First-principles data

At the LDA level, an Y-on-Ca substitution in Ca₂MgCu₄Si₃ [C222] (1 in every 6 substituted) (remark: doubtful: it includes the strain energy of another functional's geometry) shows a substitution energy E_sub of -0.86 eV.
According to vdW-DF2, a vanadium-on-Cr substitution in scheelite-type SrCrO₄ (1 in every 4 substituted) (remark: doubtful: it includes the strain energy of another functional's geometry) has a substitution energy E_sub of -0.26 eV.